First-principles data

RPBE//r2SCAN+rVV10 predicts that the removal of one surface atom as TiBr4(g) on clean rutile TiO2(110) surface after O → 2 Br exchange at 2.6 O sites per nm² (1.15 nm^2 surface supercell) (remark: not checked against measurements; a rebuilt layer, which a real surface needn't reach; an upper bound; sensitive to the slab's thickness) has a removal energy of the most easily removed site found, with surface species providing any ligands of 0.25 eV.
rev-vdW-DF2 predicts that NiCp(NO) adsorbed on Ni/Si-terminated NiSi(111) (remark: this method missed its lab check on binding energies) has a Gibbs free energy change on adsorption (harmonic) at 200 °C and 10 Pa of -1.43 eV, a Gibbs free energy change on adsorption (harmonic) at 300 °C and 10 Pa of -1.16 eV and a Gibbs free energy change on adsorption (harmonic) at 400 °C and 10 Pa of -0.88 eV.
r2SCAN molecular dynamics predicts that the Si knock-on in trisilicon tetranitride (Si3N4) (β-Si3N4 crystal structure, CN = 4 (N), 182-atom box at 0 K, [-0.23 -0.31 0.54 1] recoil, 41° from a direct hit on a bonded neighbour, N atom 3.8 Å downrange at a lateral offset of 0.8 Å, single run with E_PKA = 56.3 eV) has a PE at 36.22 fs, referenced to the perfect lattice of 36.83 eV, a PE at 56.3 fs, referenced to the perfect lattice of 40.08 eV, a PE at 83.27 fs, referenced to the perfect lattice of 38.35 eV, a PE at 124.15 fs, referenced to the perfect lattice of 35.28 eV, a PE at 184.66 fs, referenced to the perfect lattice of 30.35 eV and a PE at 277.88 fs, referenced to the perfect lattice of 27.25 eV.
r2SCAN+rVV10 predicts that the reaction O-H* + O-SiH3* → (O)2SiH2* + H2 (later ligand exchange; following O-H* + SiH3(NiPr2) → O-SiH3* + HNiPr2; the grafted Si is bonded to one O of the surface) on hydroxylated α-Al2O3(0001) surface (15.3 bridging OH nm⁻²) (periodic surface cell, 1.37 nm²) has a transition-state interatomic distance of the H–H bond made in the reaction of 1.05 Å, a transition-state interatomic distance of the Si–O bond made in the reaction of 1.88 Å, a TS bond length of the O–H bond that is cleaved of 1.21 Å, a TS bond length of the Si–H bond that is cleaved of 1.73 Å and a lower bound on the imaginary frequency of the transition state of 1268 cm⁻¹.
ωB97M-V//ωB97X-D3(BJ) predicts that the reaction SnF(OH)2(g) + e⁻ → Sn(OH)2(g) + F⁻(g) (remark: not checked against measurements) has a thermochemical threshold at 0 K of -0.46 eV.
transition-state theory on rev-vdW-DF2//r2SCAN+rVV10 predicts that the reaction [C4H9N]H* + RuO4 → [C4H9N]ORuO2(OH)* at a full inhibitor layer of butylamine (bound by BuNH2 → C4H10N* + ½ H2; 6.1 per nm²) on pristine Cu(111) (in-plane cell area 1.48 nm², pressure of the gas 10 Pa) (remark: not checked against measurements; an unconfirmed saddle; the adsorbed precursor is ionized, so this holds only at about one per cell; with estimated vibrations) has a log10(r_net / s⁻¹) per site at 150 °C, competing reactions neglected of -5.8, a log10(r_net / s⁻¹) per site at 250 °C, competing reactions neglected of -4.7 and a log10(r_net / s⁻¹) per site at 350 °C, competing reactions neglected of -5.4.
harmonic transition-state theory on RPBE//rev-vdW-DF2 predicts that SiClCH2CHCH2* → CH2CHCH2* + SiCl* on Si-terminated CoSi2(111) has a decadic logarithm of the forward rate coefficient in s⁻¹ at 200 °C of 4.4, a decadic logarithm of the forward rate coefficient in s⁻¹ at 300 °C of 6.1, a decadic logarithm of the forward rate coefficient in s⁻¹ at 400 °C of 7.3 and a log10 kb (s⁻¹ per site, unit coverages) at 300 °C of 4.5.
r2SCAN+rVV10 gives Pca2₁ HfO2 with 12.5% Al on cation sites, compensated by vacancies on 3.12% of O sites ((111) film, in-plane biaxial strain 0%, a single quasi-random Hf28Al4O62 configuration) (remark: a more distorted form of the stress-free polar phase is lower) an average volume per cation of 32.69 Å^3, a mean polar displacement of the anions from their fluorite sites of 0.203 Å and an average biaxial film stress σf (compressive negative) of -0.9 GPa.
GGA-PBEsol gives the band of the bend of OH bonded to two Hf (the higher in wavenumber of 2 such; 3 modes per cell) at the reacting site before the step O-H* + HfI4 → O-HfI3* + HI on hydroxylated monoclinic HfO2(-111), with 2.3 terminal OH and 2.3 bridging OH per nm² (1.3 nm² cell) (remark: such values missed their lab check in r2SCAN+rVV10) an intensity-weighted ⟨ν̃_harm⟩ of 1145 cm⁻¹.
rev-vdW-DF2 gives the reaction Mo(C6H6)2* + O* → Mo(cyclo[CCHCHCHCHCH])(C6H6)* + OH* on Mo(110) precovered with 9.1 O per nm² (1.75 nm² cell) (remark: the barrier may be far too high, as the path may not begin at the reactant's lowest pose) a breaking C-H bond distance at the TS of 1.48 Å, a H-O separation at the saddle point for the nascent bond of 1.25 Å, a TS imaginary mode frequency with a frozen slab (absolute value) of 1427 cm⁻¹, a q_Bader(ads) at the TS of -0.78 e and a ΔE_ZPE‡ for the forward reaction of -0.11 eV.
r²SCAN predicts that P at the O position (P_{O}) in alpha-quartz silicon dioxide (spin magnetic moments of 1 and 0 μB in charge states +4 and +3, respectively, metastable in charge state +4) (remark: it has rearranged away from the named sites; one charge is never the lowest (negative U); an unsure charge correction; one charge would lose its carrier to a band; this method missed its lab check) has a (+4/+3) thermodynamic transition level above the valence band edge of -0.23 eV and a (+4/+3) thermodynamic transition level below the conduction band edge of 6.84 eV.
GGA-PBEsol gives a cluster of 2 Ni atoms on the clean β-Mo2N(001) surface (lowest-energy flat-lying configuration) a shortest Ni-Ni distance in the cluster of 2.32 Å, a shortest bond length to surface N of 1.78 Å, a net atomic charge summed over the cluster, Bader method of -0.43 e, a Σm_Hirshfeld over the cluster atoms (spin only) of 0.0 Bohr magnetons and a cluster adhesion energy referenced to the unrelaxed gas-phase cluster in its supported shape (positive means bound) of 6.61 eV.
r2SCAN+rVV10 predicts that the etch step H2O2(g) → H2O (near the surface, with no covalent bond to it) + O (on the site's own Si and its neighbour Si), with the surface's Si-Si parted (the first reaction of H2O2 near the Si-Si back bond of (*O)(*Si)(*SiH)SiH; O inserted in one of its back bonds) on Si(100) 2×1 with both atoms of every dimer bearing one H (1.18 nm^2 surface supercell) (remark: not checked against measurements) has a reactant adsorption energy before reaction (negative means binding) of -0.37 eV and a ΔE_rxn (separated reactants → product) of -5.82 eV.
ωB97M(2)//PBE0-D3(BJ) predicts that the gas-phase reaction ZrCl3(OtBu) → ZrCl3 + OtBu (remark: not checked against measurements) has a BDE_298 of 506.1 kJ mol⁻¹.
harmonic transition-state theory on r2SCAN+rVV10//rev-vdW-DF2 predicts that the surface reaction Ta(NH2)F4(ads) → Ta(HF)(NH)F3(ads) on N-terminated ε-TaN(10-11) (remark: the same calculation in rev-vdW-DF2 missed its lab check on barriers) has a decadic logarithm of the forward rate coefficient in s⁻¹ at 200 °C of -3.4, a decadic logarithm of the forward rate coefficient in s⁻¹ at 300 °C of -0.4, a decadic logarithm of the forward rate coefficient in s⁻¹ at 400 °C of 1.7 and a log10(k_rev/s⁻¹) at 300 °C of 6.4.
rev-vdW-DF2 gives CH2CCH2 on Ru(10-11) (remark: this method missed its lab check) an adsorption energy E_ads (negative = bound) of -2.92 eV and a formation energy referenced to gas-phase CH4 and H2 of 1.78 eV.
ωB97M-V//ωB97X-D3(BJ) gives the product complex of the gas-phase protolysis Ni(CH2CHCH2)Cp + HI → NiCpI + CH3CHCH2 (singlet) (remark: not checked against measurements) an enthalpy relative to the separated reactants at 298 K of -122.5 kJ mol⁻¹.
ωB97M(2)//PBE0-D3(BJ) gives the gas-phase reaction SbHMe2 → SbMe2 + H a BDE_298 of 279.9 kJ mol⁻¹.
r2SCAN+rVV10 predicts that coherently strained Au on Al(111) (remark: this method missed its lab check on wetting) has a formation energy per atom of monolayer 1 relative to the unstrained bulk metal (negative = wetting) of -0.23 eV, an energy change per atom on transferring metal from its unstrained bulk to monolayer 2 of -0.01 eV, an energy change per atom on transferring metal from its unstrained bulk to monolayer 3 of 0.06 eV, an energy per unit area to cover the bare substrate with one monolayer taken from the bulk metal of -0.55 J m⁻², a binding energy per atom of the first monolayer relative to free atoms (positive = bound) of 4.05 eV and a subsurface burial energy of the first monolayer, per atom (negative if burial is favored) of -0.02 eV.
HSE06 on r2SCAN geometries gives an O atom (bonded to 2 In and 1 Ga; 3.72 Å from the defect) at interstitial H (charge +1; as a hydroxyl; nearest metals Ga at 2.5 Å, In at 2.6 Å, In at 2.6 Å, In at 2.9 Å and In at 2.9 Å) in amorphous InGaO_x (In/Ga = 1/2) (remark: such values missed their lab check; a learned potential made the glass; includes a lasting rearrangement of the glass) a ¹⁷O C_Q of 4.29 MHz.
rev-vdW-DF2 predicts that the band of the bend of PH bonded to two In and P (the lower in wavenumber of 2 such; 4 modes per cell) on InP(100)-(2×2), ending in P dimers with one H each (supercell cross-section 1.4 nm²) has an intensity-weighted ⟨ν̃_harm⟩ of 537 cm⁻¹.
PBE0-D3(BJ)//ωB97X-D3(BJ) predicts that the gas-phase dissociative ionization e⁻ + InMe3(CO) → InMe3 + CO⁺ + 2 e⁻ (remark: not checked against measurements) has a thermochemical threshold at 0 K of 14.16 eV.
r2SCAN + a Boltzmann size-effect model gives B2 GaRu (Pm-3m, No. 221) (monocrystalline, zero surface specularity, mean over crystallographic orientations) (remark: not checked against measurements; its bulk resistivity comes from a calculation that missed its lab check) an electrical resistivity at T = 295 K for a square cross-section interconnect line with 5 nm width of 21.9 μΩ cm, an electrical resistivity at T = 295 K for a square cross-section interconnect line with 10 nm width of 15.9 μΩ cm, an electrical resistivity at T = 295 K for a square cross-section interconnect line with 20 nm width of 12.9 μΩ cm and an electrical resistivity at T = 295 K for a square cross-section interconnect line with 50 nm width of 11.3 μΩ cm.
r²SCAN gives an O atom (neighbours Ga at 1.89 Å (which has 4 O), Zn at 1.95 Å (4 O), In at 2.30 Å (6 O), In at 2.50 Å (5 O); 3.98 Å from the defect) at an O vacancy (charge +2; the missing O was bonded to 3 In and 1 Zn; nearest metals In at 2.1 Å, Zn at 2.2 Å, In at 2.4 Å, In at 2.9 Å and Ga at 3.0 Å) in amorphous InGaZnO4 (remark: not checked against measurements; a learned potential made the glass; without the cell's charged background, about 0.2 eV higher per unit of positive charge; with the core hole its sign may differ) a ΔEB(O 1s, initial state) with respect to the pristine-film O average of 0.31 eV and an O 1s binding energy shift in the initial-state approximation, relative to the same atom without the defect of 0.89 eV.
binary-encounter-Bethe (BEB) theory on Hartree-Fock orbitals with an ωB97M-V threshold gives gaseous RuI (name: ruthenium monoiodide) (remark: not checked against measurements; Hartree-Fock's electronic state may differ from DFT's) a total EI cross section (50 eV) of 11.7 Å², a total EI cross section (70 eV) of 11.6 Å², a total EI cross section (100 eV) of 10.8 Å², a total EI cross section (200 eV) of 8.14 Å², a total EI cross section (500 eV) of 4.66 Å² and a total EI cross section (1000 eV) of 2.80 Å².
ωB97M-V/C-PCM//B3LYP-D4 predicts that the aqueous cleavage of the Si-N bond of Si(NH2)2F-NHSiH3 (a cluster model of silicon nitride) by H2O2 (keeping its O-O bond) (3 further explicit waters, etchant at 1 mol/L, an alternative to the lowest path found, associative path) (remark: this method missed its lab check; a structure keeps a stray imaginary mode; ωB97M-V's Si-N barriers are far below those from measured etch rates) has a Gibbs free energy of activation ΔG‡ at 25 °C for the greatest climb from the reactants or any previously reached minimum of 64.3 kJ mol⁻¹.
scalar-relativistic r2SCAN gives an isolated pair of neutral Xe and Cs atoms (lowest electronic state found, the interaction energy over the bare nuclei's repulsion) (remark: not checked against measurements) a Coulomb screening factor for atoms 0.8 Å apart of 0.0155, a Coulomb screening factor for atoms 0.9 Å apart of 0.0114, a Coulomb screening factor for atoms 1 Å apart of 0.00843, a Coulomb screening factor for atoms 1.1 Å apart of 0.00643, a Coulomb screening factor for atoms 1.2 Å apart of 0.00501 and a Coulomb screening factor for atoms 1.3 Å apart of 0.00395.
B3LYP-D4/C-PCM predicts that the second intermediate in the aqueous cleavage of the Si-N bond of Si(NH2)2-NH in the ring Si(NH2)2NH(SiH2NH) (a cluster model of silicon nitride) by F⁻ (3 further explicit waters, etchant at 1 mol/L, associative path; at this point: adduct) has a length of the Si–N bond to the leaving group of 2.173 Å, a d(Si–F) of the new bond of 1.693 Å and an angle of the new bond relative to the bond to the leaving group of 173 deg.
GGA-PBEsol predicts that Si(ads) on the CrB-type YSi(010) surface (Y termination) (ideal surface with the energetically preferred termination) (remark: not checked against measurements; this ideal face wouldn't be stable in equilibrium) has an effective formation energy, measured from the perfectly stoichiometric bulk crystal at 300 °C of -0.30 eV.
ωB97M-V//ωB97X-D3(BJ) predicts that the neutral loss of H from rearranged gaseous TiH2F⁺ yielding the fragment ion TiHF⁺ (remark: not checked against measurements) has a reaction energy for dissociation at 0 K of 2.78 eV.
PBE0-D3(BJ) on r2SCAN+rVV10 geometries predicts that the reaction Zr-O + H2O → Zr-OH + H-O of one molecule with one Zr-O bond in Zr2Al2O7 in the amorphous state (one scissile bond of 2.18 Å selected for a low-lying transition state, with 6 O around the target Zr and 3 Zr around the leaving O, whose other bonds are at 104° and 133° to it) (remark: not checked against measurements; a learned potential made the glass; other bonds change too; the search is unsure in glasses with a metal) has a reactant complex energy with respect to the isolated molecule and the empty glass of -0.03 eV.
HSE gives a substitutional Ni atom (Ni_{C}) in cubic diamond (carbon) (lowest-energy configuration for each charge state) (remark: the spin is unsure; a doubtful electronic state) a defect level E(0/-1) − Ev, hydrostatic strain with ΔV/V₀ = -1.5% of 2.624 eV, a defect level E(0/-1) − Ev, hydrostatic strain with ΔV/V₀ = +1.5% of 2.553 eV, a defect level (0/-1) above Ev with -2% biaxial strain in the (001) plane, in the energetically preferred orientation of 2.617 eV, a defect level (0/-1) above Ev with +2% biaxial strain in the (001) plane, in the energetically preferred orientation of 2.439 eV, a (0/-1) charge transition level above the VBM at -1% strain under uniaxial stress along [110], most favorable defect orientation of 2.631 eV and a (0/-1) charge transition level above the VBM at +1% strain under uniaxial stress along [110], most favorable defect orientation of 2.553 eV.